Simulation summary

We ran r2SCAN on HSE06 geometries on a defect pair of nitrogen-site arsenic and gallium-site calcium in GaN (charge 0, spin 1/2, about C3v symmetry, nucleus: Ga with 4 N at 1.92 to 2.02 Å, 5.06 Å from the atom with the most spin, mean of 3 alike) and found that its ⁶⁹Ga quadrupole coupling constant is 15.5 MHz and its N↑ − N↓ in the atom's Voronoi cell is 0.001 electrons.